Computed values

Si3Ge2Sn in Cm
functional: DFT-HSE06
smallest separation between two non-hydrogen atoms: 2.354 Å

Ge3Si in P21/m
functional: DFT-HSE06
smallest separation between two non-hydrogen atoms: 2.396 Å

Si in C2/m
functional: DFT-HSE06
smallest separation between two non-hydrogen atoms: 2.336 Å